Task: estimate the r²SCAN result for the (230) surface of Mg4TeSe3 in Pmn21.
Answer: surface energy per unit area 0.46 J m-2